Computed values

## SrTa4O11 (space group P6322, No. 182)
mBEEF results
remark: doubtful: it includes the strain energy of another functional's geometry
formation energy per atom: -3.2 eV atom⁻¹

## SnSi2 (space group P2/m, No. 10), Al atom occupying a Si lattice site (Al_Si) (site 2 of 4), 1/16 substitution
r²SCAN+D3(BJ)-ATM results
ΔE_sub: 0.0 eV

## NbCr (space group Pm-3m, No. 221), (1 1 0) facet, 4.3 Å slab
r²SCAN+rVV10 results
density of states within about 0.2 eV of the Fermi energy: 1.005 states/eV per atom
spin polarization P close to the Fermi level: -22.88 %
maximum spin magnetic moment on a single atom: 2.520 μ_B

## WFe4Zn (space group F-43m, No. 216), neutral Fe monovacancy (V_Fe), 24-atom simulation cell, with respect to the elemental phases
r2SCAN meta-GGA results
energy of formation: 1.5 eV

## HfPtSi2 (space group Pmn21, No. 31), (0 1 0) facet, 11.4 Å slab
r²SCAN+rVV10 results
remark: doubtful: it includes the strain energy of another functional's geometry
surface energy σ: 2.1 J m⁻²

## TaPdTe5 (space group Cmcm, No. 63)
DFT-LDA results
remark: doubtful: it includes the strain energy of another functional's geometry
formation energy per atom: -0.3 eV atom⁻¹

## Mn2CoSb (space group F-43m, No. 216), (1 1 0) facet, 6.3 Å slab
r2SCAN meta-GGA results
remark: doubtful
work function Φ: 4.4 eV

## Ta5W (space group P4/mmm, No. 123), (1 1 0) facet, 9.2 Å slab
r²SCAN+SOC results
remark: doubtful: it includes the strain energy of another functional's geometry
surface energy σ: 2.7 J m⁻²

## Ag2InBS4 (space group I-4), (100) surface, 11.1 Å film
HSE06 hybrid DFT results
calculated E_g: 2.3 eV

## PtCuGa4 (space group P4/mmm, No. 123)
SevenNet-l3i5 (machine-learned potential) results
K_0: 77 GPa

## V (vanadium) (space group Im-3m, No. 229), Y substitutional (Y_V), 1/32 substitution
r2SCAN meta-GGA results
ΔE_sub: 2.7 eV

## Sr2Pd2Al (space group Fdd2, No. 43), (1 0 0) facet, 7.7 Å slab
DFT (PBEsol) results
surface energy σ: 1.0 J m⁻²

## CaCu4Si3 (space group P4/mmm), neutral Cu vacancy, 32-atom cell
DFT (PBEsol) results
density of states within about 0.4 eV of the Fermi energy: 0.385 states/eV per atom

## Y3Sb2Se (space group P-3m1, No. 164), (11-20) facet, 4.2 Å slab
HISS+SOC results
calculated E_g: 0.0 eV

## Ta8Sn (space group I4/mmm, No. 139), (1 1 0) facet, 6.9 Å slab
r²SCAN+SOC results
density of states within about 0.2 eV of the Fermi energy: 1.351 states/eV per atom

## In6AsSb5 (space group Amm2, No. 38)
MS0 results
density of states within about 0.4 eV of the Fermi energy: 0.337 states/eV per atom

## GaAl2N2P (space group P3m1), (11-20) surface, 6.7 Å film
r2SCAN meta-GGA results
E_vac − E_VBM: 5.2 eV

## Hf4C3O (space group Cmmm), neutral C interstitial, 32-atom cell
r2SCAN meta-GGA results
largest displacement of a host atom: 1.292 Å

## Ba2Mn2CoNiP4 (space group C222, No. 21)
MACE-MPA-0 (machine-learned potential) results
shear modulus (VRH average): 43.20 GPa
VRH Young's modulus: 108.6 GPa
highest Gamma-point phonon wavenumber of the calculated cell: 330.0 1/cm
formation energy referenced to the I-4m2 phases of BaMnCoP2 and BaMnNiP2: 5.390 meV atom⁻¹
polycrystalline Poisson's ratio ν (Hill average): 0.257
v_L (polycrystal): 4.842 km s⁻¹

## WSeTe (space group Pmmn, No. 59), nanosheet, number of layers: 1
r²SCAN+rVV10 results
electron affinity: 3.7 eV

## MgAu4CuAl2 (space group R-3m, No. 166), neutral Mg monovacancy (V_Mg), 32-atom simulation cell, with respect to the elemental phases
HSE06 hybrid DFT results
remark: doubtful: it includes the strain energy of another functional's geometry
energy of formation: 1.0 eV

## Ca2LaBiO6 (space group R-3, No. 148), (11-20) facet, 9.0 Å slab
r2SCAN meta-GGA results
surface energy σ: 1.0 J m⁻²

## Sc4Ni5Zn (space group P4/mmm, No. 123), (1 1 0) facet, 8.8 Å slab
PET-OMat-S (machine-learned potential) results
surface energy σ: 1.2 J m⁻²

## LaZnSi (space group P63/mmc), Li substituting for Zn, 1 in 12
DFT (PBEsol) results
density of states within about 0.4 eV of the Fermi energy: 0.638 states/eV per atom

## ScFe4Si2 (space group P42/mnm), (001) surface, 5.6 Å film
HSE06 hybrid DFT results
remark: doubtful
work function Φ: 4.4 eV

## TiV2 (space group I4/mmm, No. 139), (1 1 0) facet, 4.3 Å slab
BEEF-vdW results
work function Φ: 4.5 eV

## Y4Si3 (space group I-43d, No. 220), neutral Y monovacancy (V_Y), 28 atoms per supercell
r2SCAN meta-GGA results
average outward relaxation of the first-neighbor shell around the defect: -0.047 Å
largest displacement of a host atom: 0.409 Å

## ThRh4B4 (space group P42/nmc), Ba substituting for Th, 1 in 4
DFT (PBEsol) results
ΔE_sub: 2.8 eV

## HfSnPtSe6 (space group R3, No. 146), nanosheet, thickness of 3 layers
HISS results
average electron effective mass: 1.34 m0

## CdSn8 (space group I4/mmm, No. 139)
DFT (PBEsol) results
formation energy per atom: 0.0 eV atom⁻¹

## PtAu7 (space group Fm-3m, No. 225)
r2SCAN meta-GGA results
unit-cell parameter a: 8.195 Å

## InS (indium monosulfide) (space group Pnnm, No. 58), Y atom occupying an In lattice site (Y_In), 1/16 substitution
HSE06 hybrid DFT results
ΔE_sub: -2.1 eV